First-principles data

We ran DFT (r2SCAN) on a Zn atom (bonded to 4 O; 3.14 Å from the defect) at an O vacancy (charge +2; the missing O was bonded to 1 In, 1 Ga and 2 Zn; nearest metals Zn at 2.0 Å, Ga at 2.1 Å, Zn at 2.1 Å, In at 2.9 Å and Zn at 3.1 Å) in amorphous InGaZnO4 of low density (4.75 g/cm³) (remark: not checked against measurements; a learned potential made the glass; without the cell's charged background, about 0.2 eV higher per unit of positive charge; with the core hole its sign may differ) and found that its initial-state zinc 1s core-electron binding energy minus its mean value in the film without defects is 0.69 eV and its Zn 1s binding energy shift in the initial-state approximation, relative to the same atom without the defect is 0.10 eV.